First-principles data

At the r2SCAN level, FeCo₂Ir₅ (space group I4/mmm) shows a site magnetic moment (max.) of 3.24 Bohr magnetons, a volume magnetization μ_0M of 0.00 T, a modulus of the electron spin polarization P(E_F) of 0.0 % and a magnetic energy difference ΔE = E_other − E_FM (lowest-energy other order) of -116 meV per magnetic atom.

At the r2SCAN level, FeTc2O4 (space group Imm2) shows a site magnetic moment (max.) of 3.19 Bohr magnetons and a volume magnetization μ_0M of 0.00 T.